First-principles data

Intact adsorbed Zr(NMe2)4 on HfO2(-111) (monoclinic, fluorinated, F coverage 18.3 nm⁻²) (coverage 0.76 per nm²) was studied in r2SCAN on r2SCAN+rVV10 geometries (remark: the surface is metastable, as it has a lower form; a bond of the surface opens), where its adsorption-induced vacuum level shift ΔE_vac (relative to the surface without adsorbate) equals -2.12 eV.